Computed values

At the r2SCAN+rVV10 level, MnBi2 (I4/mcm) shows a D_calc of 10.59 g/cc, an E_compound − E_competing phases of 99 meV atom⁻¹, a cohesion energy of 2.79 eV atom⁻¹ and a total DOS at the Fermi energy of 0.48 per eV per atom.